In₂Al₄PSb₅ (Cm, #8), -3.6% biaxial strain in the (001) plane
functional: DFT (PBEsol)
remark: doubtful: two programs disagree under PBEsol
E_strained − E_unstrained: 28.31 meV/atom

TiRuSi (Pnma, #62), -1% uniaxial strain along [010]
functional: r²SCAN+D3(BJ)
E_strained − E_unstrained: 0.575 meV/atom
uniaxial stress σ (positive in tension): -1.560 GPa

Co₃Ni (P6₃/mmc, #194), -1.6% uniaxial strain along [1-100]
functional: MEAM (force field)
E_strained − E_unstrained: 2.472 meV/atom
uniaxial stress σ (positive in tension): -4.519 GPa

ordered Ga₀.₅Al₀.₅Se (I4/mcm, #140), +1% biaxial strain in the (001) plane
functional: r2SCAN meta-GGA
E_strained − E_unstrained: 0.666 meV/atom
half-trace of the in-plane stress tensor (compression negative): 0.606 GPa